Simulation summary

Mg3IrAu2 (space group P4/mmm, no. 123) was studied in DFT (PBEsol), where its density of states within about 0.4 eV of the Fermi level equals 0.313 states/eV per atom.